DFT results

a shorted capacitor of tetragonal (P4mm) BaTiO3 (001) between VN(001) electrodes, 16 cation planes thick, ending in TiO2 below and BaO above, rock-salt VN strained to fit the film, abrupt single-domain model, polarized toward the top interface, at the interface that the polarization points away from by r2SCAN+rVV10 (remark: not checked against measurements) → 2D density of Ti(film)···V(electrode) close contacts 25.4 per nm², closest Ti(film)···V(electrode) contact 2.94 Å, average Ti–V contact length (Ti in the film, V in the electrode) 2.94 Å